Calculations on NiSc2O5 (P-1) with HSE yield a formation energy of -2.59 eV per atom.
Calculations on strontium yttrium tin antimonide (SrYSnSb3) (No. 164) with r²SCAN yield a formation energy of -0.78 eV per atom.
With r²SCAN, we obtain for the Ti-Co-Ir-In compound Ti2Co3IrIn2 (No. 129) a formation energy of -0.37 eV per atom.
Calculations on titanium tantalum carbide (TiTa3C) (No. 6) with r²SCAN yield a formation energy of -0.37 eV per atom.
With r²SCAN, we obtain for Li5PS4Cl2 (No. 38) a formation energy of -1.40 eV per atom.
With r²SCAN, we obtain for the Co-Rh-Pt compound Co4Rh5Pt (No. 20) a formation energy of -0.04 eV per atom.
Calculations on strontium yttrium silicide (Sr3Y2Si3) (No. 7) with r²SCAN yield a formation energy of -0.59 eV per atom.
Calculations on cadmium cobalt sulfide (CdCoS2) (No. 160) with HSE yield a formation energy of -0.79 eV per atom.
With r2SCAN+rVV10, we obtain for copper nickel tungsten sulfide (Cu2NiWS6) (No. 4) a formation energy of -0.45 eV per atom.
Calculations on Mg3SbP (No. 32) with HSE06+D3 yield a formation energy of -0.58 eV per atom.
With r²SCAN, we obtain for the Sr-Ti-Au compound SrTi3Au5 (No. 74) a formation energy of -0.53 eV per atom.
With r²SCAN, we obtain for Cu2ZrGeO6 (C2/c) a formation energy of -1.86 eV per atom.
With r²SCAN, we obtain for lanthanum iron nitride (LaFeN2) (No. 152) a formation energy of -1.01 eV per atom.
Calculations on lanthanum nickel boride (LaNiB) (No. 198) with r²SCAN yield a formation energy of -0.34 eV per atom.
With HSE, we obtain for Na8ZnMn2O3F8 (No. 156) a formation energy of -2.51 eV per atom.
With r²SCAN, we obtain for strontium nickel carbide (SrNiC) (No. 2) a formation energy of -0.15 eV per atom.